GaAl2BN4 in I-42m, tetragonal, at 6 GPa by HSE06 => calculated smallest direct gap 4.387 eV
SrCuNiZn2 in Cmcm, orthorhombic by r2SCAN => density 6.277 g/cm³, mean distance to the nearest neighbour 2.593 Å, lattice constant a 6.000 Å, lattice constant b 10.14 Å, lattice constant c 5.926 Å, mean distance from the Cu site to its 5 nearest neighbours 2.512 Å
TiNbAu in P-3m1, trigonal by PBEsol => lowest optical phonon at the zone centre (negative if imaginary) 86.08 cm⁻¹, resistivity from phonons at 300 K (in the basal plane) 76.42 μΩ cm, resistivity from phonons at 300 K (along c) 66.33 μΩ cm, electron-phonon coupling constant λ 0.625, electrons' mean free path at 300 K 3.465 nm
Ga5N2Sb3 in Imm2, orthorhombic by r²SCAN+SOC => density of states within about 0.2 eV of the Fermi level 0.213 states/eV per atom